| Compound | Symmetry | Case | Method | Outward displacement of the outermost Bi atoms relative to the slab centre [Å] |
|---|---|---|---|---|
| CaBiVO5 (calcium bismuth vanadium oxide) | Pbca | (010) face, Bi termination above O | r2SCAN | -0.12 |